InGaZnO₄ (amorphous), O atom (neighbours Ga at 1.89 Å (which has 6 O), In at 2.11 Å (5 O), In at 2.26 Å (4 O); 2.88 Å from the defect) at an O vacancy (charge 0; the missing O was bonded to 2 In and 1 Ga; nearest metals Ga at 1.7 Å, In at 1.9 Å, In at 2.7 Å, In at 3.5 Å and In at 3.6 Å) by HSE06 ΔSCF on r2SCAN geometries (remark: not checked against measurements; a learned potential made the glass) → O 1s core-level binding energy shift relative to the O average in the defect-free film -1.28 eV